First-principles data

We ran r²SCAN+rVV10 on substitutional defect Ni_Hf in an unsupported 1T-HfS₂ sheet one monolayer thick (remark: not checked against measurements) and found that its formation energy when neutral (from fcc Ni and hcp Hf) is 5.67 eV.
When SrTl [Pm3̄m] (geometry optimized at the r²SCAN level) is calculated with r²SCAN, the mean Fermi velocity is 9.29 ×10⁵ m/s.